DFT (PBEsol) run on Mo (Im-3m), kink in the step along [1-11] on the (110) surface, unreconstructed, from the vicinal (13 11 -4) and (11 7 -2) surfaces with kinks 9.0 and 7.2 Å apart and terraces 9.2 and 8.6 Å wide, mean of its two sorts of kink (remark: the same calculation in r2SCAN+rVV10 missed its lab check) finished: estimated mean kink–kink distance for noninteracting thermal kinks at T = 25 °C = 19000 nm